Calculated properties

A rhodium-for-zinc substitution (Rh_Zn) in ZnO (charge +1, spin 1, about C3v symmetry, nucleus: O with 3 Zn at 1.97 to 2.01 Å and 1 Rh at 2.04 Å, 2.04 Å from the atom with the most spin, mean of 3 alike) was studied in HSE06, where its oxygen-17 hyperfine interaction tensor eigenvalue closest to zero equals -13.7 MHz, its principal component of A(¹⁷O) with the second-largest magnitude equals -27.8 MHz, its ¹⁷O principal hyperfine coupling constant (largest in magnitude) equals -42.2 MHz and its A_iso^core(¹⁷O) equals 11.3 MHz.
The recoil ejection of Cu from the surface of initially bare Cu(111), then modified (added Cl: 9.1 per nm²) (kick along the outward normal to the Cu atom, which has 9 Cu-Cu and 3 Cu-Cl bonds to the surface and lies 1.60 Å below the highest atom, 0.66 nm² cell at 0 K, one trajectory after a recoil of 7.485 eV) was studied in r2SCAN molecular dynamics, where its E_kin,⊥ of the Cu atom at 87.12 fs equals 3.28 eV, its E_kin,⊥ of the Cu atom at 105.53 fs equals 2.29 eV, its E_kin,⊥ of the Cu atom at 123.95 fs equals 1.55 eV, its E_kin,⊥ of the Cu atom at 150.29 fs equals 0.98 eV and its E_kin,⊥ of the Cu atom at 181.55 fs equals 0.69 eV.
Within RPBE//rev-vdW-DF2, the NiCl(a) → Ni(a) + Cl(a) dissociation step on the Al-terminated NiAl(100) facet (remark: this method puts whole depositions too far uphill) is found to have a reaction energy at infinite separation of the adsorbed species of -0.04 eV.
An O atom (bonded to 1 Ga and 2 Zn; 2.81 Å from the defect) at interstitial H (charge -1; as H on metal; nearest metals Zn at 1.6 Å, Zn at 1.8 Å, Ga at 2.5 Å, Zn at 3.1 Å and Zn at 3.3 Å) in amorphous phase of In-Ga-Zn-O with 1:3:6 cation stoichiometry was studied in r2SCAN (remark: such values missed their lab check; a learned potential made the glass; usually not the lowest form at this charge), where its ¹⁷O quadrupolar coupling constant C_Q equals -5.19 MHz and its ηQ equals 0.78.
A surface Si atom (bonded to 4 Co and 2 Si, and to Ti of the adsorbate; 1.4 Å below the adsorbate-free surface's top heavy atom) beside reacted TiI4 (split into I3Ti (on Co and Si) and I (on Co and Si)) on clean CoSi₂(111) surface with Si–Co–Si trilayer termination (adsorbed at an areal density of 0.91/nm²) was studied in PBEsol ΔSCF on r2SCAN+rVV10 geometries (remark: its lab check passed, but had no case like this; other products may be lower), where its BE(Si 2p3/2) relative to the Fermi edge with single-line experimental calibration equals 99.82 eV and its ΔBE(Si 2p3/2) vs. the substrate peak equals 0.24 eV.
Within HSE06 + one-dimensional multiphonon theory, B on Ge's site next to a vacancy of Ge in diamond-cubic Ge (space group Fd-3m) (net spin 1 μB at charge -2 and 0 μB at charge -3) (remark: the pair isn't bound at some charges; less sure for a partly filled level; depends on the cell's size; other routes probably dominate; such values missed their lab check badly, and real capture can be far faster) is found to have an electron trapping cross-section at 300 K, direct multiphonon mechanism, trap charge -2 before capture of 3.8e-17 cm², an electron trapping cross-section at 150 K, direct multiphonon mechanism, trap charge -2 before capture of 5.4e-18 cm², an electron trapping cross-section at 450 K, direct multiphonon mechanism, trap charge -2 before capture of 7.8e-17 cm², an electron capture coefficient Cn at 300 K by direct multiphonon capture, initial charge state -2 of 9.6e-10 cm³/s and a local Arrhenius activation energy of the electron-capture cross-section σn at about 300 K, trap charge -2 before capture of 0.06 eV.
A Zn atom (bonded to 4 O; 3.81 Å from the defect) at an O vacancy holding two H (charge +2; as one H on metal and a hydroxyl; the missing O was bonded to 2 In and 2 Zn; nearest metals Zn at 1.8 Å, In at 2.4 Å, In at 2.4 Å, Zn at 2.8 Å and Zn at 3.6 Å) in amorphous In-Zn oxide (In:Zn = 1:5) was studied in r2SCAN (remark: such values missed their lab check; a learned potential made the glass), where its ⁶⁷Zn NQCC (C_Q) equals 17.0 MHz and its ηQ equals 0.14.
Within r2SCAN ΔSCF, an Al atom (bonded to 4 O at 1.73 to 1.98 Å; 2.1 Å from the defect's centre; 3.6 Å into the amorphous Al2O3 from the electrode's outer plane) at an O vacancy (2.1 Å into the amorphous Al2O3 from the electrode's outer plane) in a stack of TiN(001)/a-Al₂O₃/TiN(001) MIM structure with 5.2 added oxygen atoms per nm² (remark: atoms' shifts narrowly missed their lab check; one small model of the interface; the stack has a lower, rebuilt form; the oxide's binding energies are probably too high) is found to have an Al 2p XPS peak position in binding energy (EF = 0, calibrated to one measured peak) of 75.29 eV.
A Zn atom (bonded to 4 O; 3.02 Å from the defect) at interstitial H (charge -1; as a hydroxyl; nearest metals Ga at 2.3 Å, Zn at 2.5 Å, Ga at 2.5 Å, Ga at 2.8 Å and Zn at 3.0 Å) in amorphous phase of In-Ga-Zn-O with 1:1:2 cation stoichiometry was studied in r2SCAN (remark: such values missed their lab check; a learned potential made the glass; metals trap two of the electrons, and in HSE06 such forms are almost never as stable as charge +1; includes a lasting rearrangement of the glass; the sign means little, as η is near 1), where its ⁶⁷Zn NQCC (C_Q) equals -23.2 MHz and its ηQ equals 0.96.
the aqueous GaF₂(H₂O)-OGa(OH)₂(H₂O) + H₂O₂ reaction (Ga–O cleaved, etchant O–O bond preserved, Ga₂O₃ cluster model) (extra explicit waters: 3, etchant: 1 M, path: new group binds to the metal first) was studied in ωB97M-V/SMD//B3LYP-D4 (remark: this method missed its lab check; includes the metal's uptake of water; the metal may hold too few waters; forms with a further bridge, which can be much lower, were left out), where its reactant complex (RC) electronic energy relative to infinitely separated reactants equals -110.3 kJ/mol, its ΔEel(separated reactants → TS1, Ga–O formation + H transfer) equals -76.3 kJ/mol, its relative electronic energy of the intermediate with the bond uncleaved and a new ligand other than water at the metal center (separated reactants = 0) equals -103.1 kJ/mol, its TS2 electronic energy (Ga-O bond breaks, vs. free reactants) equals -70.5 kJ/mol and its ΔE_elec of the product complex vs. separated reactants equals -76.5 kJ/mol.
Within RPBE//r2SCAN+rVV10, the ligand transfer F* + SiHCl(CH3)2 → H* + SiFCl(CH3)2, which hands H to a top Zr atom (originally bonded to 5 F and 3 O) on fluorine-terminated m-ZrO₂(1̄11) with a F surface density of 18.0 nm⁻² (1.33 nm^2 surface supercell) (remark: r2SCAN+rVV10 missed its lab check on barriers; the product has a lower form; the starting site has a lower form; the surface is metastable, as it has a lower form) is found to have a largest cumulative energy rise from any state to a later one on the reaction and desorption pathway of 1.47 eV.
Within finite-field PBEsol, those unreacted O-H bonds that were held in place (3 per cell) around the step O-H* + MoCl5 → O-MoCl4* + HCl on Q³ α-cristobalite SiO₂(101) surface (4.9 SiOH nm⁻²) (supercell cross-section 1.6 nm²) (remark: not checked against measurements; each bond is taken as a local mode) is found to have a total IR intensity of their stretching modes before the reaction step (electric field normal to the surface) of 23 km/mol.
Within r2SCAN on HSE06 geometries, an yttrium-for-zirconium substitution (Y_Zr) in zircon (ZrSiO₄) (charge +1, spin 1, about C1 symmetry, nucleus: O with 1 Si at 1.66 Å and 2 Zr at 2.13 to 2.81 Å, 5.08 Å from the atom with the most spin) is found to have a nuclear quadrupole coupling constant of ¹⁷O of -7.73 MHz and a ∫(ρ↑ − ρ↓) dV over the atom's Voronoi cell of 0.481 electrons.
Within transition-state theory on rev-vdW-DF2//r2SCAN+rVV10, the reaction N-TiCl3* + N2H4 → N-TiCl2(NHNH2)* + HCl (co-reactant's ligand exchange; following N-H* + TiCl4 → N-TiCl3* + HCl; the grafted Ti is bonded to one N and two NH of the surface) on NH-terminated TiN(111) with NH at every N site of the next layer (periodic surface cell, 0.93 nm²) (remark: r2SCAN+rVV10 missed its lab check on barriers; the products lie above the transition state) is found to have a log10 of the rate in s⁻¹ per unoccupied site for gas-phase reactant at 1 Torr crossing the barrier at 200 °C of -3.3, a log10 of the rate in s⁻¹ per unoccupied site for gas-phase reactant at 1 Torr crossing the barrier at 300 °C of -2.3, a log10 of the rate in s⁻¹ per unoccupied site for gas-phase reactant at 1 Torr crossing the barrier at 400 °C of -1.6, a base-10 logarithm of the rate constant (s⁻¹) at 100 °C, with the adsorbed state as the initial state of -5.7, a base-10 logarithm of the rate constant (s⁻¹) at 200 °C, with the adsorbed state as the initial state of -1.7 and a base-10 logarithm of the rate constant (s⁻¹) at 300 °C, with the adsorbed state as the initial state of 0.9.
Within HSE06, interstitial O near the interface of HfO2/SiO2 on Si(110) (0.9 Å into the amorphous SiO2 from interface 3, the second interface of SiO2 with HfO2, bonded to 1 Hf + 1 O + 1 Si at charge 0, bonded to 1 Hf + 1 Si at charge -2, Fermi level at the VBM of Si, against O2 molecules) (remark: one site in one model; includes a wider rearrangement of the stack; not converged with the cell's size; not checked against measurements) is found to have a formation energy, charge state -2 of 1.23 eV.
the HF-assisted H₂O₂ oxidation of the Si-Si bond of the Si model cluster SiH(SiH₃)(OH)-SiH₃ in aqueous solution (3 more explicit waters, c(etchant) = 1 mol/L, etchant preassembled, oxidation in one step) was studied in ωB97M-V/C-PCM//B3LYP-D4 (remark: this method missed its lab check; the change with temperature is unreliable), where its common logarithm of the transition-state theory (TST) rate per bond per second with 1 molar pre-associated etchant at 80 °C equals -3.7.